Calculated properties

Crystal	Symmetry	Case	Functional	Remark	Result
Ti2I3Br3	Pm	-	LDA	doubtful	mean density of states in a window of roughly ±0.2 eV centred on E$_{F}$ 0.653 states/eV per atom
Hf$_{5}$CN$_{4}$	R-3m	-	PBEsol	-	mean density of states in a window of roughly ±0.2 eV centred on E$_{F}$ 0.306 states/eV per atom
tantalum silicide TaSi	Fm-3m	-	PBE	-	mean density of states in a window of roughly ±0.2 eV centred on E$_{F}$ 0.592 states/eV per atom; average v$_{F}$ 6.391 10⁵ m/s
TaOS	Pmn21	at 6 GPa	LDA	-	mean density of states in a window of roughly ±0.2 eV centred on E$_{F}$ 0.518 states/eV per atom
potassium cobalt nickel fluoride K$_{2}$CoNiF$_{6}$	P4/mmm	-	PBEsol	doubtful: a missing or small moment may come from starting with too little spin, or none	mean density of states in a window of roughly ±0.2 eV centred on E$_{F}$ 0.492 states/eV per atom
LiZnAuSn intermetallic	F-43m	-	optB88-vdW	-	mean density of states in a window of roughly ±0.2 eV centred on E$_{F}$ 0.247 states/eV per atom
TiSiN	I-4m2	-	PBE	-	mean density of states in a window of roughly ±0.2 eV centred on E$_{F}$ 0.736 states/eV per atom; Drude ħω_p (rms average over x, y and z) 3.455 eV; ω$_{p}$ (basal plane) 3.176 eV; c-axis Drude plasma frequency 3.955 eV; ρ × λ (directional average) 13.50 10⁻¹⁶ Ω m²; in-plane ρ$_{0}$ × λ (⊥ c) 13.72 10⁻¹⁶ Ω m²
ordered Zr$_{0.5}$Ti$_{0.5}$Si$_{2}$	F222	ε = +2.4% along [100], all other strain components zero	PBEsol	-	mean density of states in a window of roughly ±0.2 eV centred on E$_{F}$ 0.359 states/eV per atom
B20 NiSi	-	ε_[111] = +3.6%, uniaxial	r2SCAN	-	mean density of states in a window of roughly ±0.2 eV centred on E$_{F}$ 0.333 states/eV per atom
CoCu$_{3}$Al$_{3}$ intermetallic	Imm2	-	TPSS	-	mean density of states in a window of roughly ±0.2 eV centred on E$_{F}$ 0.378 states/eV per atom
platinum gallium antimonide Pt$_{3}$Ga$_{2}$Sb$_{2}$	C2/m	-	PBE	-	mean density of states in a window of roughly ±0.2 eV centred on E$_{F}$ 0.361 states/eV per atom
ordered NiGe$_{0.5}$Si$_{0.5}$	Pmc2$_{1}$	-3% (001) biaxial strain	LDA	-	mean density of states in a window of roughly ±0.2 eV centred on E$_{F}$ 0.252 states/eV per atom; E(ε) − E(0) 14.12 meV/atom; average in-plane stress (σ$_{xx}$ + σ$_{yy}$)/2 (tensile > 0) -6.282 GPa
ordered LaTa$_{0.5}$Nb$_{0.5}$N$_{2}$	P-6m2	fixed Sc$_{2}$TaNbN$_{4}$ cell	PBE	-	mean density of states in a window of roughly ±0.2 eV centred on E$_{F}$ 0.080 states/eV per atom
Fe$_{2}$PtCo intermetallic	Pmmm	-	PBEsol	-	mean density of states in a window of roughly ±0.2 eV centred on E$_{F}$ 1.018 states/eV per atom; average v$_{F}$ 3.084 10⁵ m/s; electron spin polarization in an energy window around E$_{F}$ -61.43 %; highest spin moment of any atom 2.713 μB
Ru2Rh	Cmcm	-3% biaxial strain in the (100) plane, other dimensions held	r2SCAN	-	mean density of states in a window of roughly ±0.2 eV centred on E$_{F}$ 0.741 states/eV per atom; E(ε) − E(0) 67.28 meV/atom; average in-plane stress (σ$_{xx}$ + σ$_{yy}$)/2 (tensile > 0) -28.16 GPa
NbWO4	I-4m2	-	SCAN	-	mean density of states in a window of roughly ±0.2 eV centred on E$_{F}$ 0.219 states/eV per atom
rock salt LaTe	Fm-3m	-	PBEsol	-	mean density of states in a window of roughly ±0.2 eV centred on E$_{F}$ 0.679 states/eV per atom; average v$_{F}$ 6.550 10⁵ m/s; polycrystalline shear modulus in the Voigt-Reuss-Hill approximation 23.19 GPa; E$_{VRH}$ 61.90 GPa; stiffness matrix element C11 161.3 GPa; stiffness matrix element C12 12.96 GPa
ordered Hf$_{0.75}$Ti$_{0.25}$N	R-3m	-	PBEsol	-	mean density of states in a window of roughly ±0.2 eV centred on E$_{F}$ 0.308 states/eV per atom
iridium cobalt silicide IrCoSi$_{4}$	P4/mmm	-	PBEsol	-	mean density of states in a window of roughly ±0.2 eV centred on E$_{F}$ 0.333 states/eV per atom
CoPt3Ge2Si2	Pm	on the lattice of CoNi3Ge2Si2	PBEsol	-	mean density of states in a window of roughly ±0.2 eV centred on E$_{F}$ 0.232 states/eV per atom
B1 GaSb	-	-	PBE	-	mean density of states in a window of roughly ±0.2 eV centred on E$_{F}$ 0.592 states/eV per atom; average v$_{F}$ 11.29 10⁵ m/s
CaCdSn$_{2}$ intermetallic	P4/mmm	+2.4% biaxial strain parallel to (001), zero out-of-plane strain	revTPSS	-	mean density of states in a window of roughly ±0.2 eV centred on E$_{F}$ 0.396 states/eV per atom; E(ε) − E(0) 6.845 meV/atom; average in-plane stress (σ$_{xx}$ + σ$_{yy}$)/2 (tensile > 0) 2.430 GPa
MgAl$_{3}$ intermetallic	Cmmm	-	revTPSS	doubtful: the k-mesh, or the interpolation on it, may be too coarse	mean density of states in a window of roughly ±0.2 eV centred on E$_{F}$ 0.345 states/eV per atom; average v$_{F}$ 10.22 10⁵ m/s
WMoCuAl$_{5}$ intermetallic	P4/mmm	-	PW91	doubtful	mean density of states in a window of roughly ±0.2 eV centred on E$_{F}$ 0.129 states/eV per atom